Simulation summary

* (001) Cd3 Hg1 Se4 Te2 Zn2 surface (P-4m2): r2SCAN+rVV10 surface energy σ 0.31 J/m^2
* Co2 O6 Te1 (P42/mnm): r²SCAN magnetic moment 0.00 μB per atom
* La9YAl2N5 (P4/mmm): r²SCAN calculated bandgap 0.00 eV
* AgGa7Ti8O28 (P1): HSE06 formation energy -2.41 eV atom⁻¹
* ThAg2As2 (P-3m1): r²SCAN magnetic moment 0.00 μB per atom
* Hg1 Mg1 O2 (R-3m): the study of doping limits (r2SCAN, against HSE06's band edges) lowest Fermi level attainable by p-type doping, referenced to the VBM -0.07 eV, n-type doping limit (E_CBM − EF) -0.50 eV
* MoPt2 (P2/m): r²SCAN magnetic moment 0.00 μB per atom
* Ca2 Li1 Mg11 N12 Sr3 Y1 (Cm): r²SCAN cell volume per atom 13.5 Å3/atom
* BaMgTe2 (Pnma): HSE06 calculated smallest direct band-gap energy Eg,dir 2.34 eV, calculated band gap including spin-orbit coupling 2.13 eV
* (112) Mn1 Si1 Ta1 surface (Pnma): r²SCAN surface energy σ 2.46 J/m^2
* CaFe4P2 (P42/mnm), (211) surface: r²SCAN workfunction 3.91 eV
* Ge1 Si3 (R-3m): r2SCAN+rVV10 cell volume per atom 20.6 Å3/atom
* La2FeInO6 (P21/c), ion: O, by: vacancy, directions: 1: HSE06 (on a learned potential's structures, which DFT didn't relax again where its forces were small, with any size correction from that potential's own relaxations, and in HSE06's lattice) (remark: here with no correction for the supercell's size) O vacancy migration barrier along the lowest-energy path (HSE06) 0.46 eV
* TiRu4Ga5 (P-3m1), (11-20) surface: r²SCAN workfunction 4.44 eV
* (102) Co1 Pt2 Zn1 surface (P4/mmm), slab: large: learned potential, on a structure that it relaxed and DFT didn't oxygen adsorption energy predicted by a machine-learning interatomic potential on a structure optimised by the potential rather than by DFT 0.51 eV, adsorption energy of CO predicted by a machine-learned interatomic potential on its own optimized structure, with no DFT optimization -1.37 eV, E_ads(O) − E_ads(CO) (ML potential energies and geometry, not DFT-relaxed) 1.88 eV
* Lu2 S4 Sr1 (Cmcm): r2SCAN+rVV10 compression modulus 73 GPa